First-principles data

compound & symmetry & system & theory & remark & maximum zone-center phonon frequency (no LO-TO splitting) [1/cm] \\
\hline
Ti$_{2}$GaGe$_{3}$ & Amm2, no. 38 & +2.4% biaxial strain in the (001) plane & PET-OMAD-S (machine-learned potential) & without LO-TO splitting & 260 \\
BaPt$_{4}$Cd & F-43m, no. 216 & -1% biaxial strain in the (001) plane & hybrid DFT (HSE06) & without LO-TO splitting & 203 \\